crystal & space group & functional & bulk modulus B$_{0}$ [GPa] \\
\hline
Nb6VRh & I4/mmm & r2SCAN meta-GGA & 183 \\
orthorhombic Fe$_{2}$GaO$_{2}$(BO$_{3}$) & No. 55 & r²SCAN+U & 177 \\
Ba2AuZnSn2 & P-6m2 & r2SCAN meta-GGA & 43 \\
tetragonal Pr$_{2}$Fe$_{2}$O$_{3}$Se$_{2}$ & No. 139 & r2SCAN meta-GGA & 89 \\
rhombohedral ScInS$_{2}$ & No. 160 & r2SCAN meta-GGA & 44 \\
CaScSb & P4/nmm & r²SCAN+rVV10 & 54 \\
tetragonal ZrPd$_{2}$Si$_{2}$ & No. 139 & r2SCAN meta-GGA & 173 \\
ZrPd5Sn & P4/mmm & r2SCAN meta-GGA & 154 \\